DFT results

Calculations on HgCdBeS3 (P3m1, trigonal) with hybrid DFT (HSE06) yield a calculated band gap of 1.90 eV.
Calculations on AlAsO4 (P2_1, monoclinic) with HISS+SOC yield a calculated band gap of 7.55 eV.
Calculations on Mg2GeO4 (Imma) (at 4 GPa) with HLE16 yield a calculated band gap of 3.98 eV. Experiment gives Mg2GeO4 (spinel, Fd-3m) an optical gap of 5.1 eV (film, spectroscopic ellipsometry).
Calculations on BaMg3C4N8 (R-3m) with evGW0@PBEsol yield a calculated band gap of 4.82 eV.